{"formula": "Ga2BP3", "sg": "Imm2", "xc": "optB88-vdW", "V/N [Å^3/atom]": 17.6}